Computed values

Q: What does hybrid DFT (HSE06) give for O on As's site next to Se on As's site in zinc-blende GaAs in F-43m (charge +1, spin 1/2, about Cs symmetry, nucleus: Ga with 2 As at 2.46 Å and 1 Se at 2.58 Å, with the most spin) (remark: this charge is never the stable one; the isotropic part lacks core polarization)?
A: The isotropic hyperfine parameter a(⁶⁹Ga) is 2469 MHz and the anisotropic part (A∥ − a_iso)/2 of the ⁶⁹Ga hyperfine interaction is 75.0 MHz.

Q: What does r2SCAN on HSE06 geometries give for Pt on the Ga site in monoclinic gallium oxide (charge 0, spin 1/2, on the Ga site with 6 O at a mean 2.00 Å, about C1 symmetry, nucleus: Ga with 6 O at 1.93 to 2.13 Å, 3.13 Å from the atom with the most spin) (remark: the isotropic part lacks core polarization; in a test radical the isotropic part was over 25% off the all-electron value)?
A: The isotropic hyperfine parameter a(⁶⁹Ga) is -18.0 MHz and the anisotropic part (A∥ − a_iso)/2 of the ⁶⁹Ga hyperfine interaction is 0.23 MHz.

Task: estimate the PBEsol on HSE06 geometries result for Nb on Ga's site in wurtzite GaN in P63mc (charge +1, spin 1/2, about C1 symmetry, nucleus: Ga with 4 N at 1.92 to 1.97 Å, 3.24 Å from the atom with the most spin) (remark: the isotropic part lacks core polarization).
Answer: isotropic hyperfine parameter a(⁶⁹Ga) 120 MHz and anisotropic part (A∥ − a_iso)/2 of the ⁶⁹Ga hyperfine interaction 4.10 MHz

Task: estimate the PBEsol on HSE06 geometries result for a Ga antisite on the P site in zinc-blende gallium phosphide in F-43m (charge 0, spin 1, about C3v symmetry, nucleus: Ga with 4 P at 2.35 to 2.36 Å, 6.05 Å from the atom with the most spin, mean of 3 alike) (remark: the ground state is unsure; the isotropic part lacks core polarization).
Answer: isotropic hyperfine parameter a(⁶⁹Ga) 12.2 MHz and anisotropic part (A∥ − a_iso)/2 of the ⁶⁹Ga hyperfine interaction 1.82 MHz